At the LAK on r2SCAN geometries level, an In atom (neighbours O at 2.06, 2.11, 2.12, 2.13 and 2.13 Å; nearest metal In at 3.19 Å; 3.07 Å from the defect) at interstitial H (charge 0; as H on metal; nearest metals Zn at 1.7 Å, In at 2.2 Å, Zn at 2.5 Å, Ga at 2.8 Å and In at 3.1 Å) in a-InGaZnO₄ at a low density of 5.24 g/cm³ (remark: a learned potential made the glass; the structure isn't a minimum in HSE06; this form is never the stable one in HSE06) shows a s-projected atomic spin population (PAW sphere) of -0.002 electrons, a p component of the local spin magnetization in the PAW sphere of -0.002 electrons and an on-site d spin population (PAW sphere) of 0.001 electrons.